Simulation summary

[MACE-MPA-0 (machine-learned potential)] Pd2AsSe [P21/c], (001)-oriented surface, thickness t = 11.4 Å: surface energy = 0.7 J/m2
[HISS] stannite Cu2CdSnTe4, Hg_Cd center, 1-in-4 replacement: theoretical widest gap near the Fermi level = 0.816 eV, theoretical gap between filled and empty levels = 0.816 eV